DFT results

According to optB86b-vdW on r2SCAN geometries, interstitial Ga (Ga$_{i}$) diffusion in hafnium carbide (HfC) (Fm-3m, no. 225) (remark: not checked against measurements) has a 3D migration barrier of 1.85 eV and a solution energy at the highest saddle point, relative to bulk Ga of 8.91 eV.
At the transition-state theory on PBEsol with r2SCAN+rVV10's prefactor level, a lone Ti atom adsorbed on Cu(100) with both in-plane lattice constants expanded by 1.5% (remark: not checked against measurements; the prefactor is assumed, and may be tenfold off) shows an exchange rate per path with a surface atom at 25 °C of 610 s⁻¹, an exchange rate per path with a surface atom at 100 °C of 56000 s⁻¹, an exchange rate per path with a surface atom at 250 °C of 9.5e+06 s⁻¹ and an exchange rate per path with a surface atom at 400 °C of 1.6e+08 s⁻¹.
At the DFT (r2SCAN) level, a monovacancy complexed with Be on a lattice site in C (Fd-3m, no. 227) (spin-polarized, total moment 1 μB at charge state -1 and 2 μB at charge state -2) shows a mass-weighted displacement ΔQ between charge states -1 and -2 of 0.55 amu^½ Å and a max. atomic displacement, -1/-2 of 0.16 Å.
According to r2SCAN with semicore states, an O atom (bonded to 2 Ga and 1 Zn at 1.84 to 1.97 Å) in amorphous Ga-Zn oxide (Ga:Zn = 1:1) (defect-free, quenched sample 6) (remark: such values missed their lab check; a learned potential made the glass; the sign means little, as η is near 1) has a ¹⁷O NMR quadrupolar coupling parameter C_Q of 3.86 MHz.
According to rev-vdW-DF2 with HSE06 band edges, Si on Al's site in InAl3P4 (P-43m) (an ordered alloy, with the pure elements as reservoirs) (remark: not checked against measurements) has a midgap formation energy of 1.16 eV and a most stable charge state with the Fermi level at midgap of 1 e.
According to r2SCAN+rVV10, the reaction WF5* → WF4* + F* (further dissociation; following WF6 → WF5* + F*; the grafted W is bonded to one Ge of the surface) on bare Ge(100) showing the p(2×2) buckled-dimer structure (1.28 nm² surface cell) has an interatomic distance of the newly created F-Ge bond in the reaction product of 1.76 Å.
At the r2SCAN molecular dynamics level, the recoil ejection of Si from the surface of Si(111):Cl (1 Cl on each outermost Si) (θ = 0° kick along the outward normal to Si, 14.1 eV, anchored by 4 Si-Si bonds, 2.83 Å below the highest atom, 1.15 nm² cell, 0 K, single trajectory) shows a normal translational energy E$_{n}$ of Si at time 49.03 fs of 4.58 eV, a normal translational energy E$_{n}$ of Si at time 57.19 fs of 4.14 eV, a normal translational energy E$_{n}$ of Si at time 67.77 fs of 3.25 eV, a normal translational energy E$_{n}$ of Si at time 80.15 fs of 2.17 eV, a normal translational energy E$_{n}$ of Si at time 92.57 fs of 1.54 eV and a normal translational energy E$_{n}$ of Si at time 110.62 fs of 0.96 eV.
According to harmonic transition-state theory on r2SCAN+rVV10//rev-vdW-DF2, the reaction Al(CH3CH(CH2)CH3)(EtCp)* → Al(CH3CH(CH2)CH3)* + (EtCp)* on Al/Ru-terminated RuAl(110) (remark: the same calculation in rev-vdW-DF2 missed its lab check on barriers; an adsorbate's ring lies on the surface, and has nearly left its metal; the slab's lower magnetic state isn't used) has a log10 of the forward rate coefficient in s⁻¹ at 200 °C of 11.2, a log10 of the forward rate coefficient in s⁻¹ at 300 °C of 11.6 and a log10 of the forward rate coefficient in s⁻¹ at 400 °C of 11.8.
At the r2SCAN on r2SCAN+rVV10 geometries level, a surface As atom (bonded to Ga, and to O and Ru of the adsorbate; 1.5 Å above the adsorbate-free surface's top heavy atom) beside intact adsorbed RuO4 on pristine In$_{0.5}$Ga$_{0.5}$As(110) (at a coverage of 0.69/nm²) (remark: the alloy is an ordered stand-in; a bond of the surface opens) shows an As Bader charge (ground state) of 0.34 e.
According to DFT (r2SCAN), Ga-site Mg complexed with Ga-site Be in beta-Ga$_{2}$O$_{3}$ (C2/m, no. 12) (most stable geometry for each charge state) (remark: the supercell may bias an open shell's anisotropy; not checked against measurements) has a ∂E^f/∂ε$_{biax}$, (001) plane, tensile ε > 0, q = -1, E$_{F}$ = VBM of 4 meV/% and a strain sensitivity of the charged-state formation energy at the VBM, q = -1, uniaxial tensile stress along [100], signed per unit tensile strain of -27 meV/%.
According to DFT (r2SCAN), an O atom (bonded to 3 In and 1 Zn; 3.88 Å from the defect) at an O vacancy holding one H (charge +1; as H on metal; the missing O was bonded to 2 In and 1 Ga; nearest metals Ga at 1.8 Å, In at 2.2 Å, In at 2.3 Å, In at 3.6 Å and Ga at 3.7 Å) in amorphous In-Ga-Zn oxide (In:Ga:Zn = 3:2:1) (remark: not checked against measurements; a learned potential made the glass; without the cell's charged background, about 0.2 eV higher per unit of positive charge; with the core hole its sign may differ) has an initial-state O 1s core-level shift (CLS) from the mean O binding energy in the defect-free film of 0.16 eV and a change in the atom's initial-state O 1s binding energy on introducing the defect of 0.04 eV.
According to RPBE//r2SCAN+rVV10, the etch step (*O)SiF3 + HF(g) + H2O(g) → *OH + H2O(g) + SiF4(g) (HF breaking the last Si-O back bond, with H2O as the proton's relay; once the site has reacted with 1 HF) on OH-covered amorphous SiO$_{2}$ (4.1 nm⁻²) (site with one Si atom initially bonded to three F (1.56, 1.57, 1.57 Å) and one O (1.59 Å), 1.45 nm² surface cell) (remark: r2SCAN+rVV10 missed its lab check on barriers; a barrierless path may exist; one patch of a glass that a learned potential made; one site of one small amorphous model; the surface is metastable, as it has a lower form) has a reverse barrier from the adsorbed products of 0.56 eV.
At the r2SCAN on r2SCAN+rVV10 geometries level, a slab model of the orthorhombic Pca21 Hf$_{0.5}$Zr$_{0.5}$O$_{2}$ (011) surface (free-standing, 8 cation layers) (polar axis: c, cation order: alternating Hf/Zr planes, cell: 1×2 (75 Å²), positive face: 1 F⁻ added per cell, negative face: 1 O replaced with F per cell) (remark: not checked against measurements; includes the effect of the field from its faces' net charge; the bare film is only metastable) shows a surface charge-pair formation energy E$_{f}$ with respect to the clean film (per pair, HF in, H$_{2}$O out, favorable if negative) of -4.571 eV.
According to rev-vdW-DF2, Al(C2H5)(hfac) adsorbed on Al/Cu-terminated θ-CuAl2(101) (hfac: hexafluoroacetylacetonate) (remark: this method missed its lab check) has a formation energy E$_{f}$ with respect to solid aluminum and gaseous CH$_{4}$, H$_{2}$O, HF and H$_{2}$ of 7.51 eV.
According to r2SCAN+rVV10, the ligand transfer Cl* + Hhfac → hfac* + HCl, which hands hfac to a top Ga atom (originally bonded to 3 N and 2 Cl) on GaN(0001) with three Cl for every four top Ga atoms (1.05 nm² surface cell) (remark: not checked against measurements; other bonds change too; the polar slab has an unscreened field) has an energy of reaction between the separated reactants and the separated products of 0.40 eV and an E(adsorbed products) − E(separated reactants) of 0.35 eV.
According to r2SCAN on HSE06 geometries, La on Hf's site next to Nb on Hf's site in monoclinic HfO2 (P21/c) (charge -1, spin 1/2, about C1 symmetry, nucleus: Hf with 7 O at 2.06 to 2.26 Å, 3.42 Å from the atom with the most spin) has a local spin population from Voronoi analysis of 0.007 electrons.